Computed values

Q: What does r²SCAN+rVV10 give for K2LuTe2Cl (space group P63/mmc)?
A: The E_compound − E_competing phases is 26 meV/atom.

Q: What does DFT-r2SCAN give for Sr2PtIrO5 (space group P4/m) (no spin)?
A: The crystallographic density D_x is 8.69 g/cm^3, the cohesive energy (E_coh) is 5.16 eV per atom and the DOS(E_F) is 0.319 per eV per atom.

Task: estimate the a learned potential, which relaxed it where DFT didn't result for MnPtBe (space group P-62m).
Answer: relaxed volume (MLIP only) 13.15 A^3/atom, ML-potential formation energy at its own relaxed geometry -0.432 eV per atom and ML-potential energy above competing phases at the potential's own optimised structure 104 meV/atom

Q: What does r²SCAN+U give for Co3Al3Cr2O12 (space group R3)?
A: The crystallographic density D_x is 5.22 g/cm^3 and the E_compound − E_competing phases is 47 meV/atom.